Crystal  Space group  Functional  Result
SrLa8Ir5  C2/m, #12  r2SCAN  Bader volume averaged over Sr sites 50.3 Å³; Bader volume averaged over La sites 31.4 Å³; Bader volume averaged over Ir sites 34.2 Å³
B3N3H6Cl6  Pnma  r2SCAN+rVV10  Bader volume averaged over B sites 1.9 Å³; Bader volume averaged over N sites 12.2 Å³; Bader volume averaged over H sites 3.3 Å³; Bader volume averaged over Cl sites 30.6 Å³
Sr2(SO3)(SO4)  Cm, #8  r2SCAN  Bader volume averaged over Sr sites 17.5 Å³; Bader volume averaged over S sites 8.5 Å³; Bader volume averaged over O sites 16.1 Å³
La3Ni3Ge2  Cmcm, #63  r2SCAN  Bader volume averaged over La sites 23.5 Å³; Bader volume averaged over Ni sites 20.0 Å³; Bader volume averaged over Ge sites 23.4 Å³
BaNiScS3  Cmcm  r2SCAN  Bader volume averaged over Ba sites 25.2 Å³; Bader volume averaged over Ni sites 12.4 Å³; Bader volume averaged over Sc sites 10.2 Å³; Bader volume averaged over S sites 26.3 Å³
Bi3ScO6  R-3, #148  r2SCAN  Bader volume averaged over Bi sites 20.0 Å³; Bader volume averaged over Sc sites 8.4 Å³; Bader volume averaged over O sites 15.3 Å³
C10H6CrO5  P-1  r2SCAN+rVV10  Bader volume averaged over Cr sites 8.9 Å³; Bader volume averaged over H sites 5.1 Å³; Bader volume averaged over C sites 9.8 Å³; Bader volume averaged over O sites 18.6 Å³
AgZn4Ga  F-43m  r2SCAN  Bader volume averaged over Ag sites 19.0 Å³; Bader volume averaged over Zn sites 14.1 Å³; Bader volume averaged over Ga sites 17.9 Å³
Ca2HgCl6  C2/m, #12  r2SCAN+rVV10  Bader volume averaged over Ca sites 13.1 Å³; Bader volume averaged over Hg sites 20.1 Å³; Bader volume averaged over Cl sites 32.3 Å³
ScRhSb  Pnma, #62  r2SCAN  Bader volume averaged over Sc sites 11.7 Å³; Bader volume averaged over Rh sites 22.1 Å³; Bader volume averaged over Sb sites 23.8 Å³
BaBi2B4O10  P21/c  r2SCAN  Bader volume averaged over Ba sites 22.9 Å³; Bader volume averaged over Bi sites 19.1 Å³; Bader volume averaged over B sites 1.3 Å³; Bader volume averaged over O sites 13.2 Å³
MnNi5  P-62m, #189  r2SCAN  Bader volume averaged over Mn sites 10.1 Å³; Bader volume averaged over Ni sites 11.2 Å³
SrMg7Zn5  Imm2  r2SCAN  Bader volume averaged over Sr sites 20.6 Å³; Bader volume averaged over Mg sites 9.8 Å³; Bader volume averaged over Zn sites 32.2 Å³
Sr8Mg2Ag  C2/m, #12  r2SCAN  Bader volume averaged over Sr sites 31.9 Å³; Bader volume averaged over Mg sites 78.8 Å³; Bader volume averaged over Ag sites 69.1 Å³
B2S3  R-3c  r2SCAN+rVV10  Bader volume averaged over B sites 4.5 Å³; Bader volume averaged over S sites 26.8 Å³
Sc6CuIn5  Cmmm, #65  r2SCAN  Bader volume averaged over Sc sites 13.4 Å³; Bader volume averaged over Cu sites 24.0 Å³; Bader volume averaged over In sites 30.6 Å³
V2FeRuSb2  Pm, #6  r2SCAN  Bader volume averaged over V sites 11.7 Å³; Bader volume averaged over Fe sites 14.5 Å³; Bader volume averaged over Ru sites 20.0 Å³; Bader volume averaged over Sb sites 23.0 Å³
SrV10O15  Cmce, #64  r2SCAN+U  Bader volume averaged over Sr sites 18.1 Å³; Bader volume averaged over V sites 8.0 Å³; Bader volume averaged over O sites 12.0 Å³
Hf3NbZn4  P4/mmm, #123  r2SCAN  Bader volume averaged over Hf sites 16.4 Å³; Bader volume averaged over Nb sites 17.3 Å³; Bader volume averaged over Zn sites 17.9 Å³
BaSr2In2As4  C2/m  r2SCAN+rVV10  Bader volume averaged over Ba sites 26.6 Å³; Bader volume averaged over Sr sites 21.4 Å³; Bader volume averaged over In sites 23.1 Å³; Bader volume averaged over As sites 36.4 Å³
elpasolite Cs2NaSmCl6  -  r2SCAN+rVV10  Bader volume averaged over Cs sites 39.4 Å³; Bader volume averaged over Na sites 8.5 Å³; Bader volume averaged over Sm sites 16.7 Å³; Bader volume averaged over Cl sites 34.3 Å³
C4H12Cl9NW3  P-3m1, #164  r2SCAN+rVV10  Bader volume averaged over N sites 7.3 Å³; Bader volume averaged over H sites 6.0 Å³; Bader volume averaged over W sites 13.5 Å³; Bader volume averaged over C sites 9.5 Å³; Bader volume averaged over Cl sites 27.6 Å³
Sr2Mg3In  R-3m, #166  r2SCAN  Bader volume averaged over Sr sites 23.6 Å³; Bader volume averaged over Mg sites 26.8 Å³; Bader volume averaged over In sites 53.1 Å³
Li5Au6Sn  Immm, #71  r2SCAN  Bader volume averaged over Li sites 3.2 Å³; Bader volume averaged over Au sites 25.8 Å³; Bader volume averaged over Sn sites 18.9 Å³